Calculated properties

Within DFT-PBE, the (11-20) surface plane of Nb2CN (P3m1) (6.6 Å thick film) is found to have a γ_surf of 1.43 J m-2.
Within DFT-PBE, the (11-20) surface plane of SrLa (P-6m2) (5.8 Å thick film) (remark: doubtful: it includes the strain energy of another functional's geometry) is found to have a γ_surf of 0.52 J m-2.
The (110) surface of Li2SiO3 (Cmc21) (14.0 Å film) was studied in PBEsol+D3 (remark: doubtful: it includes the strain energy of another functional's geometry), where its γ_surf equals 1.24 J m-2.
Within optB88-vdW, the (11-20) surface plane of wurtzite MgSe (P63mc) (10.5 Å thick film) (remark: doubtful: it includes the strain energy of another functional's geometry) is found to have a γ_surf of 0.61 J m-2.
The (001) surface plane of Pt (9.8 Å thick film) was studied in RPBE (remark: doubtful: it includes the strain energy of another functional's geometry), where its γ_surf equals 1.57 J m-2. Measurements on Pt (Fm-3m) find a mean surface energy of 2.28 J/m² (solid at melting point).
Within RPBE, the (101) surface plane of cooperite (PtS) (15.3 Å thick film) (remark: doubtful: it includes the strain energy of another functional's geometry) is found to have a γ_surf of 0.62 J m-2.
Within DFT-r2SCAN, the (10-10) surface of LiCl (P63mc) (6.8 Å film) (remark: doubtful: it includes the strain energy of another functional's geometry) is found to have a γ_surf of 0.24 J m-2.
The (11-20) surface plane of InGa2PAs2 (P3m1) (6.1 Å thick film) was studied in DFT-PBEsol, where its γ_surf equals 0.65 J m-2.
Within revPBE, the (111) surface of L12 MnPt3 (Pm-3m) (8.9 Å film) (remark: doubtful: it includes the strain energy of another functional's geometry) is found to have a γ_surf of 1.40 J m-2.
The (10-11) surface of AlB2 (P6/mmm) (12.2 Å film) was studied in DFT-PBE (remark: doubtful: it includes the strain energy of another functional's geometry), where its γ_surf equals 1.47 J m-2.
Within PET-OMat-S (machine-learned potential), the (11-20) surface plane of KMo2AgC2 (P-6m2) (7.8 Å thick film) is found to have a γ_surf of 0.99 J m-2.
The (10-10) surface plane of HfTa2C3 (P-3m1) (5.5 Å thick film) was studied in WC (remark: doubtful: it includes the strain energy of another functional's geometry), where its γ_surf equals 4.19 J m-2.